Formula  Case  Functional  Remark  Change in E_ads with respect to the pristine surface (positive = less strongly bound) [eV]
H2 adsorbed on Ru(0001) with an O precoverage of 7.9 nm⁻²  1.02 nm² cell  rev-vdW-DF2  this method missed its lab check on clean surfaces; it may split as it lands  0.19
PF3 adsorbed on Mo(110) with an I precoverage of 3.4 nm⁻²  1.75 nm² cell  r2SCAN+rVV10//rev-vdW-DF2  the same calculation in rev-vdW-DF2 missed its lab check on clean surfaces; the clean surface's cell may differ in width  -0.05